We ran harmonic transition-state theory on rev-vdW-DF2 on the reaction HCOOH* → HCOO* + H* on Rh(111) precovered with 1.3 acac per nm² (1.57 nm² cell, acac: acetylacetonate) (remark: this method missed its lab check on clean surfaces' barriers) and found that its log10 of the forward rate coefficient in s⁻¹ at 200 °C is 10.4, its log10 of the forward rate coefficient in s⁻¹ at 300 °C is 11.0, its log10 of the forward rate coefficient in s⁻¹ at 400 °C is 11.4 and its log10 of the reverse rate constant in s⁻¹ at 300 °C, per site at unit coverages is 5.2.
We ran r²SCAN molecular dynamics on a recoiling Hf atom in HfO2 (monoclinic baddeleyite structure, axes a < b < c, β = 99°, bonded to 7 O, 192-atom cell at 0 K, kicked along [-0.6 -0.44 1], 25° from pointing at a bonded neighbour, on a line that passes 0.9 Å from the O atom 2.0 Å ahead, one trajectory after a recoil of 17.2 eV) (remark: may be off, as a trajectory didn't conserve energy well) and found that its kinetic energy of the primary knock-on atom at 94.81 fs is 1.10 eV, its kinetic energy of the primary knock-on atom at 139.81 fs is 1.73 eV, its kinetic energy of the primary knock-on atom at 207.31 fs is 1.85 eV, its kinetic energy of the primary knock-on atom at 308.55 fs is 0.13 eV and its kinetic energy of the primary knock-on atom at 462.3 fs is 0.00 eV.
When P on Al's site in wurtzite AlN (P63mc) (net spin 0 μB at charge 0 and 1 μB at charge -1) is calculated with DD-r²SCAN (remark: one charge is never the lowest (negative U); such values missed their lab check), the vertical photoionisation energy for electron release from charge state -1 is 3.34 eV and the vertical emission energy for radiative hole capture at charge state -1 is 3.30 eV.
We ran r²SCAN with semicore states on an O atom (bonded to 1 In, 1 Ga and 1 Zn at 1.89 to 2.01 Å) in amorphous oxide with a metal composition of In:Ga:Zn = 3:1:1 (defect-free, quenched sample 5) (remark: such values missed their lab check; a learned potential made the glass) and found that its oxygen-17 quadrupolar coupling C_Q is -5.19 MHz.
We ran optB88-vdW//rev-vdW-DF2 on Mo(PF3)5 on O-precovered Mo(110) (6.8 O/nm²) (1.75 nm² cell) (remark: the same calculation in rev-vdW-DF2 missed its lab check on clean surfaces; a bond is so stretched that an adsorbate may be little more than its pieces) and found that its reaction energy to form it from solid molybdenum and gaseous HF, PH3 and H2 is -10.87 eV.
We ran HSE06 ΔSCF on r²SCAN geometries on an O atom (neighbours Ga at 1.81 Å (which has 4 O), Ga at 1.86 Å (4 O), In at 2.21 Å (4 O); 2.58 Å from the defect) at an O vacancy holding two H (charge 0; as two H on metals; the missing O was bonded to 1 In, 1 Ga and 1 Zn; nearest metals Zn at 1.8 Å, Ga at 2.1 Å, In at 2.6 Å, Ga at 3.1 Å and Ga at 3.2 Å) in amorphous oxide with a metal composition of In:Ga:Zn = 1:2:1 (remark: not checked against measurements; a learned potential made the glass) and found that its O 1s chemical shift in binding energy, referenced to the average of all O sites in the defect-free film is 0.09 eV.
When a surface Al atom (bonded to 3 O, and to O of the adsorbate; 0.6 Å below the adsorbate-free surface's top heavy atom) beside reacted EtOH (split into C2H5O (on Al) and H (on O)) on bare amorphous Al2O3 (coverage 0.90 per nm²) is calculated with r²SCAN on r²SCAN+rVV10 geometries (remark: one small patch, and a learned potential made the glass; other products may be lower), the Al Bader charge (ground state) is 2.48 e and the Bader charge of Al with the core hole (hole charge included) is 2.95 e.
When an O atom (bonded to 2 In and 1 Zn; 3.86 Å from the defect) at an O vacancy (charge +2; the missing O was bonded to 1 In and 3 Zn; nearest metals Zn at 2.3 Å, Zn at 2.3 Å, Zn at 2.5 Å, In at 2.5 Å and Zn at 3.1 Å) in amorphous In-Zn oxide (In:Zn = 1:3) is calculated with LAK on r²SCAN geometries (remark: such values missed their lab check; a learned potential made the glass; includes a lasting rearrangement of the glass), the oxygen-17 quadrupolar coupling C_Q is 5.15 MHz.
We ran RPBE on rescaled r²SCAN geometries on a free-standing (110) nanofilm (thickness 1.69 nm) of cubic ScAl2 (Fd-3m, No. 227) (13 atomic layers, both faces Al-terminated) and found that its N(E_F) is 0.663 states/(eV atom).
When Ru-substituted 2H-WSe2 (P63/mmc, 4.17% of W replaced, N_Ru = 6.7×10²⁰ cm⁻³) (bulk layered crystal, periodic array of neutral dopants, at the undoped r2SCAN+rVV10 lattice, site symmetry mm2, no spin-orbit coupling) is calculated with r²SCAN on r²SCAN+rVV10 geometries (remark: not checked against measurements; another form is close in energy, and other methods may prefer it), the doping-induced shift of the lowest sublevel of the split valence band edge is -0.102 eV, the share of the valence-band-edge spectral weight in the lowest split level is 82 %, the doping-induced shift of the second-lowest VBM-derived level is 0.321 eV and the weight of the second-lowest split VBM level in the spectral function is 12 %.
When an In atom (bonded to 6 O; 3.88 Å from the defect) at an O vacancy holding two H (charge 0; as two H on metals; the missing O was bonded to 2 In and 2 Zn; nearest metals In at 2.0 Å, Zn at 2.0 Å, Zn at 2.2 Å, In at 2.7 Å and Ga at 3.3 Å) in a-InGaZnO4 (cooling rate 3 K/ps) is calculated with r2SCAN (remark: such values missed their lab check, which had only other elements; a learned potential made the glass; the sign means little, as η is near 1), the ¹¹⁵In quadrupolar coupling constant C_Q is 125 MHz and the quadrupolar asymmetry parameter η_Q is 0.96.
When gaseous RhH(chd) (name: (1,3-cyclohexadiene)hydridorhodium) is calculated with binary-encounter-Bethe (BEB) theory on G0W0 levels//ωB97X-D3(BJ) (remark: not checked against measurements), the maximum total electron-impact ionization cross section is 24.0 Å² and the electron energy at the peak of the ionisation cross section is 71 eV.
We ran rev-vdW-DF2 on Zr in place of one Ti atom 2.2 Å below the Ti(0001) surface (remark: this method missed its lab check on pure metals; magnetic, but relaxed without spin) and found that its E_sub (Zr replacing Ti, solid Zr and Ti as references) is 0.27 eV and its energy change on moving the impurity to this site from an equivalent site 4.5 Å below the surface is 0.09 eV.
We ran r²SCAN + Landauer transport on fcc Cu Σ5 (210)[001] symmetric tilt grain boundary with Mo segregant (substituting for Cu, 3.5 solute atoms per nm²) (remark: this method missed its lab check on pure metals' clean boundaries; what a magnetic solute adds depends strongly on the functional; the functionals differ on the solute's moment; may not be converged) and found that its spin-up resistance-area product is 1.49 fΩ m² and its spin-down RA product is 1.46 fΩ m².
We ran HSE06 on interstitial oxygen near the HfO2/Si(001) heterointerface (0.6 Å into the Si from interface 2, the lower (001) face of Si against HfO2, bonded to 2 Si at charge 0, bonded to 1 Hf + 1 Si at charge -2) (remark: one site in one model; one charge is only metastable; its rebonding leaves an atom further out short of a bond; its depth differs with its charge; this method missed its lab check; includes rebonding) and found that its mass-weighted structural difference between the equilibrium geometries in charge states 0 and -2 is 17.6 amu^½ Å.
We ran CCSD(T)//ωB97X-D3(BJ) on the gas-phase dissociative electron attachment e⁻ + FeCp(CO) → Fe(CO) + Cp⁻ (remark: not checked against measurements; some of this molecule's thresholds have a large triples correction; a ground state's spin is unsure) and found that its 0 K thermochemical threshold energy is 2.59 eV.
When cleavage on the (0001) plane of BeO (P63mc) (wurtzite structure, with a stepped cut in a cell of 5.39 × 5.39 Å at 60°) is calculated with PBEsol on rescaled r²SCAN geometries (remark: not checked against measurements; may depend on the slab's thickness), the relaxed work of separation W_sep for the lowest-energy structure found with r2SCAN (both surfaces combined) is 4.29 J/m^2.
We ran HSE06-D3(BJ)//r²SCAN+rVV10 on the reaction SiH3* → SiH2* + H* (decomposition of an adsorbed fragment; the group's H moves to a surface Ge atom that is two bonds from its site, and its Si atom bonds to a surface Ge atom that is two bonds from its site) at the two atoms of one dimer (Ge-SiH3 and Ge-H) on otherwise clean Ge(001)-2×1, strained by −1.5% in its plane (2.48 nm² cell) (remark: not checked against measurements; a state with two lone dangling bonds may have a lower, spin-polarized form) and found that its reaction energy (negative = exothermic) is 0.19 eV.
When the reaction O-AlMeCl* + H → O-AlCl* + CH4 (ligand's removal by a hydrogen atom; following O-H* + AlMe2Cl → O-AlMeCl* + CH4; the grafted Al is bonded to one O and one OH of the surface) on (101) face of α-cristobalite (SiO2) bearing 4.9 single silanols (≡Si–OH) per square nanometre (1.63 nm² cell) is calculated with r²SCAN+rVV10, the highest occupied level of the slab relative to the vacuum level before the reaction is -7.32 eV, the energy of the slab's lowest unoccupied state relative to the vacuum level before reaction is -1.82 eV and the change in outward electric dipole moment per cell on forming the activated complex from the unreacted surface is 0.00 e Å.
When the Ga–H complex (Ga_Mg–H_i) in B1 MgO (charge +1, spin 1/2, about C4v symmetry, nucleus: Mg with 6 O at 2.04 to 2.20 Å and 1 H at 2.28 Å, 2.28 Å from the atom with the most spin, mean of 4 alike) is calculated with r²SCAN on HSE06 geometries (remark: this charge is never the stable one), the C_Q(²⁵Mg) is -4.22 MHz and the site spin magnetisation (Voronoi-cell integration) is -0.002 electrons.
When an O atom (bonded to 3 Ga; 2.68 Å from the defect) at an O vacancy holding two H (charge 0; as two H on metals; the missing O was bonded to 2 Ga and 1 Zn; nearest metals Ga at 1.7 Å, Ga at 2.9 Å, Ga at 3.1 Å, Zn at 3.6 Å and Ga at 3.7 Å) in a-Ga-Zn-O (cation ratio Ga:Zn = 1:1) is calculated with r2SCAN (remark: such values missed their lab check; a learned potential made the glass; includes a lasting rearrangement of the glass), the oxygen-17 quadrupolar coupling C_Q is 4.54 MHz and the quadrupolar asymmetry parameter η_Q is 0.09.
We ran LDA on polar orthorhombic ZrO2 (space group Pca2_1) with 12.5% of the cations replaced by Sc and 6.25% by Mo (stress-free, one quasi-random Zr26Sc4Mo2O64 cell) and found that its mean static relative permittivity at constant strain is 26.0, its static k value along the long a-axis at fixed strain is 21.8, its strain-clamped static dielectric constant ε_bb is 28.2 and its static dielectric constant along the polar c axis at fixed strain is 28.1.
When O in-diffusion at Co/Si-terminated CoSi(100) (the most weakly bound atom of an adsorbed layer of 5.1 O atoms/nm² (4 per cell), with the others left on the surface, from its most stable site on the surface to that up to 2.15 Å deep) is calculated with RPBE + harmonic transition-state theory on rescaled rev-vdW-DF2 geometries and vibrations (remark: not checked against measurements; rough, as the saddle is mainly a motion of other atoms; the saddle leads to a state with another adatom moved), the log₁₀(k/s⁻¹) at 200 °C is -7.2, the log₁₀(k/s⁻¹) at 300 °C is -3.7 and the log₁₀(k/s⁻¹) at 400 °C is -1.3.
When the Fe–F complex (Fe_Ga–F_i) in wurtzite GaN (charge -1, spin 5/2, about Cs symmetry, nucleus: N with 3 Ga at 1.94 to 1.95 Å and 1 Fe at 1.98 Å, 1.98 Å from the atom with the most spin) is calculated with HSE06, the a_iso(¹⁴N) is 4.40 MHz, the nitrogen-14 anisotropic hyperfine parameter (A∥ − a)/2 is 0.70 MHz, the ¹⁴N nuclear quadrupole coupling constant is -1.12 MHz, the electric field gradient asymmetry parameter is 0.04, the site spin magnetisation (Voronoi-cell integration) is 0.126 electrons and the net s-electron spin within the atom's projector augmented-wave sphere is 0.008 electrons.